Calculated properties

SevenNet-l3i5 (machine-learned potential) predicts that Pd3Ni3Co2 [P2/m] (uniaxial strain ∥ [010]: -2%) has an energy relative to the unstrained cell of 2.987 meV/atom and a uniaxial stress, positive in tension of -3.937 GPa. DFT-PBEsol gives Ga5IrZr [P4/mmm] ((001) biaxial strain, ε = -2%) (remark: doubtful) an energy relative to the unstrained cell of 8.562 meV/atom. PET-MAD-S 1.6+D3(BJ) (machine-learned potential) gives C4H8N2O4 [C2/m] (shear strain of +2.4% between the [100] and [010] directions) an energy relative to the unstrained cell of 0.205 meV/atom and a shear stress of 0.294 GPa. MACE-MPA-0 (machine-learned potential) gives Cu3BaO4 [Cmmm] (uniaxial strain ∥ [001]: +2.25%) an energy relative to the unstrained cell of 1.546 meV/atom and a uniaxial stress, positive in tension of 1.383 GPa. vdW-DF-C09 gives cubic cesium lead chloride ((001) biaxial strain, ε = -0.5%) an energy relative to the unstrained cell of 0.398 meV/atom and a mean in-plane stress, positive in tension of -0.371 GPa. rev-vdW-DF2 predicts that SnS [P21/m] (-2% biaxial strain in the (001) plane) has an energy relative to the unstrained cell of 6.143 meV/atom and a mean in-plane stress, positive in tension of -2.054 GPa. MACE-MPA-0 (machine-learned potential) predicts that ScYSe2O6F2 [Pm] ((010) biaxial strain, ε = +1.6%) has an energy relative to the unstrained cell of 3.663 meV/atom and a mean in-plane stress, positive in tension of 2.179 GPa. MACE-MPA-0+D3(BJ) (machine-learned potential) predicts that Ba2SiO4 [P21/m] (-1.2% biaxial strain in the (100) plane) has an energy relative to the unstrained cell of 1.464 meV/atom and a mean in-plane stress, positive in tension of -1.103 GPa. MACE-MPA-0 (machine-learned potential) predicts that Co3PdSiGe3 [Cm] (under biaxial strain of -2.4% in the (100) plane, other dimensions fixed) has an energy relative to the unstrained cell of 17.85 meV/atom and a mean in-plane stress, positive in tension of -9.402 GPa. PET-OMat-S (machine-learned potential) predicts that hexagonal lanthana [P-3m1] ((11-20) biaxial strain, ε = -2%) has an energy relative to the unstrained cell of 5.831 meV/atom and a mean in-plane stress, positive in tension of -2.870 GPa. PET-OMat-S (machine-learned potential) gives CrPt12Zn3 [P4/mmm] (-1.5% biaxial strain in the (001) plane) an energy relative to the unstrained cell of 4.446 meV/atom and a mean in-plane stress, positive in tension of -3.412 GPa. PET-OMat-S (machine-learned potential) gives AlGa2As3 [I-4m2] ((001) biaxial strain, ε = +2.4%) an energy relative to the unstrained cell of 8.603 meV/atom and a mean in-plane stress, positive in tension of 2.335 GPa. HISS gives ZrPdSi [Pnma] (+3% biaxial strain in the (001) plane) an energy relative to the unstrained cell of 28.85 meV/atom and a mean in-plane stress, positive in tension of 8.844 GPa. DFT-r2SCAN predicts that Ag5Te2Se [C2/c] (under biaxial strain of +2.4% in the (001) plane, other dimensions fixed) has an energy relative to the unstrained cell of 6.549 meV/atom and a mean in-plane stress, positive in tension of 1.560 GPa. PET-OMAD-S (machine-learned potential) gives L12 PdCu3 [Pm-3m] (+2% uniaxial strain along [001], other dimensions held) an energy relative to the unstrained cell of 3.110 meV/atom and a uniaxial stress, positive in tension of 4.030 GPa. rigid-ion Morse (force field) gives α-PbO2-type GeO2 [Pbcn] (-3% biaxial strain in the (010) plane, other dimensions held) an energy relative to the unstrained cell of 39.29 meV/atom and a mean in-plane stress, positive in tension of -24.02 GPa. SevenNet-l3i5 (machine-learned potential) gives Zn3Hg2Te5 [I-4m2] ((001) biaxial strain, ε = +1.5%) an energy relative to the unstrained cell of 1.833 meV/atom and a mean in-plane stress, positive in tension of 0.602 GPa. PET-OMAD-S (machine-learned potential) gives ditungsten boride [I4/mcm] (shear strain of +1.8% between the [001] and [100] directions) an energy relative to the unstrained cell of 1.944 meV/atom and a shear stress of 2.906 GPa. CHGNet 0.3.0 (machine-learned potential) predicts that Zn3HgS4 [P3m1] ((0001) biaxial strain, ε = +2%) has an energy relative to the unstrained cell of 4.785 meV/atom and a mean in-plane stress, positive in tension of 1.703 GPa. DFT-PBEsol predicts that Hg2Cd2MgTe5 [Imm2] ((001) biaxial strain, ε = +4.5%) has an energy relative to the unstrained cell of 14.93 meV/atom and a mean in-plane stress, positive in tension of 1.524 GPa. DFT-PBEsol gives ReCaF6 [R-3] (uniaxial strain ∥ [0001]: -2.4%) (remark: doubtful: the cell may not be fully relaxed) an energy relative to the unstrained cell of 0.251 meV/atom and a uniaxial stress, positive in tension of -0.413 GPa. SevenNet-0 (machine-learned potential) gives AgPd2RhMg4 [R-3m] ((11-20) biaxial strain, ε = +1.5%) an energy relative to the unstrained cell of 2.833 meV/atom and a mean in-plane stress, positive in tension of 1.807 GPa. PET-OMAD-S (machine-learned potential) predicts that TiPt2Al5 [I4/mmm] (-2.4% uniaxial strain along [100]) has an energy relative to the unstrained cell of 4.188 meV/atom and a uniaxial stress, positive in tension of -3.457 GPa. DFT-PBEsol predicts that Au [Fm-3m] (+2.4% uniaxial strain along [110], other dimensions held) (remark: doubtful: the k-mesh, or the interpolation on it, may be too coarse) has an energy relative to the unstrained cell of 4.113 meV/atom and a uniaxial stress, positive in tension of 3.656 GPa.